With DFT (r2SCAN), we obtain for V_O in amorphous Ga-Sn-O (Ga:Sn = 1:1 at. ratio) (E$_{F}$ = E$_{CBM}$, μ = ½E(O$_{2}$)) (remark: a learned potential made the glass; not checked against measurements; some of its traps are shallow in r2SCAN, and may ionise in a larger cell; at some sites another trap is over 1 eV lower) a std. dev. of formation energy over sites, q = 0 of 0.57 eV.